Compound & Case & Functional & Remark & Result \\
\hline
amorphous Si3N4 surface terminated with 4.3 NH2 and 4.3 NH per nm² & etch step (*N)SiF3 + HCl(g) → *NH + SiClF3(g) (HCl breaking the last Si-N back bond; once the site has reacted with 2 HF), surface Si with pre-reaction bonds to F of 1.58, 1.58 and 1.58 Å and to N of 1.67 Å, of which the 1.67 Å one breaks, lateral cell area 1.16 nm² & rev-vdW-DF2//r²SCAN+rVV10 & r2SCAN+rVV10 missed its lab check on barriers; its edge-sharing tetrahedra may be unusually reactive; one patch of a glass that a learned potential made; one site of one small amorphous model; the surface is metastable, as it has a lower form & activation energy E_a with respect to the adsorbed reactant state 0.63 eV; ΔE_TS vs. isolated reactants 0.36 eV; E(TS) − E(adsorbed products) 0.28 eV; overall activation energy (maximum energy rise from any state to any later state, desorption included) 0.66 eV \\
amorphous Ga2O3 (a-Ga2O3) & Ga atom (bonded to 4 O; 3.67 Å from the defect) at an O vacancy holding one H (charge +1; as H on metal; the missing O was bonded to 4 Ga; nearest metals Ga at 1.8 Å, Ga at 2.1 Å, Ga at 2.2 Å, Ga at 2.3 Å and Ga at 3.4 Å) & DFT-r2SCAN & such values missed their lab check; a learned potential made the glass & C_Q(⁷¹Ga) 16.1 MHz; quadrupole asymmetry parameter η 0.88 \\
O2(a) → 2 O(a) over Rh(211) predosed with O to 16.9 atoms/nm² & 1.07 nm² surface supercell & RPBE//rev-vdW-DF2 & the surface itself rearranges; an adsorbed state may be short-lived; the layer has a lower arrangement that the search missed; may include a further rebuilding of the surface; the layer is metastable; the products may have a lower form, or attract & reverse activation energy relative to the separately adsorbed products 1.05 eV \\
gas-phase reaction BMe2(nPr) → BMe2 + nPr & - & a collision-limit estimate on ωB97M(2)//PBE0-D3(BJ) & not checked against measurements & log₁₀ of the upper-bound high-pressure-limit rate coefficient in s⁻¹ at 200 °C -27.0; log₁₀ of the upper-bound high-pressure-limit rate coefficient in s⁻¹ at 300 °C -18.8; log₁₀ of the upper-bound high-pressure-limit rate coefficient in s⁻¹ at 400 °C -13.0 \\
a free-standing (100) film of 8 cation layers cut from rock salt (Fm-3m) MgO & 2×2 cell, with 2 H2O taken up on each face per 35 Å² cell & r²SCAN+rVV10 & not checked against measurements; sensitive to the arrangement of H; the k-mesh can miss a band edge & average bulk-based EA of the two surfaces -0.11 eV \\
bare W(110) slab & reaction [C3H8N]* + Hf(NMe2)4 → NMe2* + [C3H8N]Hf(NMe2)3* (Hf(NMe2)4 = tetrakis(dimethylamido)hafnium) at a full inhibitor layer of trimethylamine (bound by NMe3 → C3H8N* + ½ H2; 3.4 per nm²), less one molecule per cell,, 1.48 nm² surface unit cell & r²SCAN+rVV10 & not checked against measurements & E(adsorbed products) − E(separated reactants) 0.15 eV \\
wurtzite Al0.67Sc0.33N with Ga on 25% of the cation sites & stress-free, one quasi-random Al20Sc16Ga12N48 cell & DFT-r2SCAN & - & κ_⊥ (static, perpendicular to c, fixed strain) 9.94; low-frequency dielectric constant for E ∥ c, clamped cell 12.97 \\
wz-AlN with a cation-site In concentration of 4.17% & zero stress, one Al46In2N48 SQS supercell, best unconstrained minimum-energy path found for switching 48 f.u. & DFT-PBEsol & not checked against measurements & barrier height for polarization switching 87.7 meV per formula unit \\